DFT results

Hf3SnO8 [P2/m], at 3 GPa | PET-MAD-S 1.6 (machine-learned potential) | volume: 12.3 Å³/atom